Computed values

When an O atom (bonded to 1 In and 2 Ga at 1.82 to 2.06 Å) in glassy InGaZnO₄ (quenched structure 3, no defects) is calculated with HSE06 on r2SCAN geometries (remark: such values missed their lab check; a learned potential made the glass), the electric quadrupole coupling constant C_Q of the O-17 nucleus is 4.80 MHz.